First-principles data

## monoclinic Ba2Ag7Zn2 in C2/m
r2SCAN meta-GGA results
N(E_F): 0.46 per eV per atom

## alpha-MoGe2
r2SCAN meta-GGA results
N(E_F): 0.099 per eV per atom